DFT results

optB88-vdW run on HfPt2Se3S2Te in Cm finished: ΔE_mix vs. Cm HfPt2Se5Te and Cm HfPt2S5Te = -7.201 meV per atom
PBE+D3(BJ) run on HfPt2Se2S3Te in Cm finished: ΔE_mix vs. Cm HfPt2Se5Te and Cm HfPt2S5Te = -6.848 meV per atom